First-principles data

ωB97M-V/SMD//B3LYP-D4 gives the first intermediate in the aqueous cleavage of the Si-Si bond of Si(OH)3-Si(OH)3 (a cluster model of silicon) by HF (3 further explicit waters, etchant at 1 mol/L, associative path; at this point: adduct) a Si-Si Wiberg bond order (bond to the leaving group) of 0.79, an intrinsic atomic orbital charge on the central Si of 1.50 e, an intrinsic atomic orbital charge on the leaving Si of 1.41 e and a Si-F Wiberg bond order (new bond) of 0.41.
r2SCAN gives a Zn atom (bonded to 4 O at 1.93 to 2.00 Å) in amorphous 2:1:3 indium-gallium-zinc oxide (defect-free, quenched sample 6) (remark: such values missed their lab check; a learned potential made the glass) a quadrupole coupling C_Q of ⁶⁷Zn of -20.0 MHz and a field-gradient asymmetry η of 0.89.
r2SCAN gives an O atom (bonded to 3 Ga and 1 Zn; 2.89 Å from the defect) at an O vacancy holding one H (charge +1; as H on metal; the missing O was bonded to 1 In, 2 Ga and 1 Zn; nearest metals Ga at 1.8 Å, In at 2.3 Å, Ga at 2.8 Å, Zn at 2.9 Å and Zn at 3.2 Å) in amorphous 1:4:1 indium-gallium-zinc oxide (remark: such values missed their lab check; a learned potential made the glass) a quadrupole coupling C_Q of ¹⁷O of -3.59 MHz and a field-gradient asymmetry η of 0.28.
r2SCAN+rVV10 gives the band of the in-plane vibration of H bonded to three Ru (mixed with the bend of CH bonded to two C and Ru; the lower in wavenumber of 2 such; 2 modes per cell) at the reacting site before the step C5H5* + H* → CpH (earlier: CpH dissociates at a bond to H) on clean Ru(0001) (1.0 nm² cell) a share of the named motion in the band of 50 %.
ωB97M-V//ωB97X-D3(BJ) predicts that the gas-phase protolysis Al(CH3)3 + (CH3)2NNH2 → Al(CH3N(CH3)NH)(CH3)2 + CH4 has a reaction enthalpy at 298 K of -108.3 kJ/mol, a Gibbs energy of reaction at 100 °C and 1 bar of -94.1 kJ/mol, a Gibbs energy of reaction at 200 °C and 1 bar of -90.6 kJ/mol, a Gibbs energy of reaction at 300 °C and 1 bar of -87.1 kJ/mol and a Gibbs energy of reaction at 400 °C and 1 bar of -83.6 kJ/mol.
HISS predicts that the nitrogen dangling-bond site (2 Ga + 1 Al back bonds) with extra F near the interface that Al2O3 forms with the (0001) surface of Al0.25Ga0.75N (1.3 Å into the Al0.25Ga0.75N from interface 2, the N face, (000-1), of Al0.25Ga0.75N against Al2O3) (remark: one site in one model; the site was built around H, so may be tight; a lower structure may be missing; not checked against measurements) has a binding energy (positive if bound) relative to a free F atom (charge 0 before and after) of 2.32 eV and a binding energy (positive if bound) relative to a free F atom (Fermi level at the VBM of Al0.25Ga0.75N) of 2.32 eV.
rev-vdW-DF2 gives AlH(CH3)2 adsorbate on gamma-TiAl(110) (Al termination) precovered with Cl at 8.8 nm⁻² (1.37 nm² cell) (remark: the surface itself rearranges; the layer rearranges into a lower form than its reference; it may split as it lands; the layer has a lower arrangement that the search missed; the search may have missed a lower arrangement of the layer; may include a further rebuilding of the surface; the layer is metastable) a shortest bond from adsorbate H to surface Al of 1.69 Å, a Al-C bond length within the adsorbate of 1.95 Å and a Al-H bond length within the adsorbate of 1.74 Å.
binary-encounter-Bethe (BEB) theory on Hartree-Fock orbitals with an ωB97M-V threshold gives gaseous Ge(allyl)Cl3 (name: (allyl)trichlorogermane) (remark: this method missed its lab check) a peak total electron-impact ionization cross section of 18.5 Å².
PBEsol on HSE06 geometries gives strontium substituting for aluminum (SrAl) in aluminium nitride (charge 0, spin 1/2, about Cs symmetry, nucleus: Al with 4 N at 1.86 to 1.93 Å, 1.93 Å from the atom with the most spin) (remark: the isotropic part lacks core polarization) an isotropic ²⁷Al hyperfine coupling a of -13.1 MHz and an axial ²⁷Al hyperfine coupling b (A∥ = a + 2b) of 0.61 MHz.
r2SCAN with half a core hole gives an O atom (neighbours Zn at 1.96 Å (which has 4 O), Zn at 2.02 Å (4 O), Zn at 2.08 Å (3 O), In at 2.26 Å (6 O); 2.35 Å from the defect) at an O vacancy (charge 0; the missing O was bonded to 4 Zn; nearest metals Zn at 1.6 Å, Zn at 1.6 Å, Zn at 1.7 Å, Zn at 2.1 Å and Ga at 3.5 Å) in amorphous 5:1:6 indium-gallium-zinc oxide (remark: such values missed their lab check; a learned potential made the glass) a shift of the onset of the O K-edge absorption (relative to the same atom without the defect) of 0.00 eV and a shift of the centroid of the O K-edge absorption (relative to the same atom without the defect) of -0.05 eV.
HSE06 on r2SCAN geometries gives SiC in P63mc (6H polytype, in tension along [10-10], other stresses relaxed) (remark: the same calculation in r2SCAN missed its lab check) an ideal tensile strength (estimated at r2SCAN's peak strain) of 55.7 GPa.
PBEsol gives Re diffusion along the Σ5(310)[001] STGB in fcc Ir (remark: the same calculation in r2SCAN missed its lab check; may depend on the cell's width) an activation energy including any defect formation (along [1-30]) of 2.84 eV.